Task: estimate the ωB97M-V/SMD//B3LYP-D4 result for Si-N bond breaking by H2O (H3PO4-assisted, aqueous, Si3N4 cluster model Si(OH)3-NHSi(NH2)3) (explicit solvation by 3 further H2O, 1 mol dm⁻³ etchant, by an associative mechanism) (remark: this method missed its lab check; ωB97M-V's Si-N barriers are far below those from measured etch rates).
Answer: gas-phase electronic part of the Gibbs energy barrier at 25 °C 19.3 kJ/mol, continuum solvation part of the Gibbs energy barrier at 25 °C 53.5 kJ/mol, zero-point part of the Gibbs energy barrier at 25 °C -10.5 kJ/mol, thermal enthalpy part of the Gibbs energy barrier at 25 °C -1.7 kJ/mol and entropic (-TΔS) part of the Gibbs energy barrier at 25 °C 5.2 kJ/mol